r2SCAN+rVV10 run on α-cristobalite SiO2(101) with a single-silanol density of 4.9 nm⁻², reaction O-AlEt2* + H2O2 → O-AlEt(OOH)* + C2H6 (co-reactant's ligand exchange; following O-H* + AlEt3 → O-AlEt2* + C2H6; the grafted Al is bonded to one O and one OH of the surface), cell area 1.63 nm² (remark: this method missed its lab check on barriers) finished: activation energy from the adsorbed state = 0.67 eV, ΔETS (vs. separated reactants) = -0.27 eV, back-reaction barrier from the surface-bound products = 1.12 eV